DFT results

compound  symmetry  method  result
RbThTe2Cl  P21/m  r2SCAN+rVV10 shifted to the HSE06 gap  refractive index at 589 nm (at 5° from a) 2.26; refractive index at 589 nm (nearly perpendicular to the ab plane) 2.52; refractive index at 589 nm (along b) 2.84
FrTa(PO$_4$)$_2$  C2/m  r2SCAN shifted to the HSE06 gap  refractive index at 589 nm (along b) 1.69; refractive index at 589 nm (at 32° from c) 1.69; refractive index at 589 nm (at 36° from a) 1.71
C$_8$H$_{18}$O$_4$S$_4$  C2/c  r2SCAN+rVV10 shifted to the HSE06 gap  refractive index at 589 nm (perpendicular to the bc plane) 1.71; refractive index at 589 nm (along b) 1.71; refractive index at 589 nm (along c) 1.84
Sr$_2$MgZrS$_5$  Cmc2$_1$  r2SCAN shifted to the HSE06 gap  refractive index at 589 nm (along a) 2.63; refractive index at 589 nm (along b) 2.63; refractive index at 589 nm (along c) 2.46
Y$_2$CS  R3m  r2SCAN shifted to the HSE06 gap  refractive index at 589 nm (across c) 3.06; refractive index at 589 nm (along c) 3.55
Fr$_3$(B$_{12}$H$_{12}$)Cl  R-3m  r2SCAN shifted to the HSE06 gap  refractive index at 589 nm (across c) 1.79; refractive index at 589 nm (along c) 1.78
BaTb$_2$PdO$_5$  P4/mbm  r2SCAN shifted to the HSE06 gap  refractive index at 589 nm (across c) 2.17; refractive index at 589 nm (along c) 2.27
C19H16O3  P-1  r2SCAN+rVV10 shifted to the HSE06 gap  refractive index at 589 nm (at 14° from c) 1.63; refractive index at 589 nm (at 40° from a) 2.11; refractive index at 589 nm (at 50° from a) 2.46